{"formula": "PbMnO₃ (lead manganite)", "sg": "P6₃/mmc", "xc": "r2SCAN meta-GGA", "volume [Å³ per atom]": 13}
{"formula": "AlCNi3", "sg": "Pm-3m", "case": "-2.25% biaxial strain in the (001) plane", "xc": "rSCAN", "density of states within about 0.2 eV of the Fermi level [states/eV per atom]": 0.383}
{"formula": "La1 Na1 O6 Ru1 Ta1", "sg": "F4̄3m", "xc": "DFT (PBE)", "remark": "doubtful", "density of states within about 0.2 eV of the Fermi level [states/eV per atom]": 0.329, "spin polarisation near the Fermi level [%]": -59.87, "largest spin moment on one atom [μB]": 0.683}
{"formula": "ordered In₀.₇₅Ga₀.₂₅Se", "sg": "Cmmm", "case": "+1.5% uniaxial strain parallel to [001]", "xc": "MACE-MPA-0 (machine-learned potential)", "volume [Å³ per atom]": 26}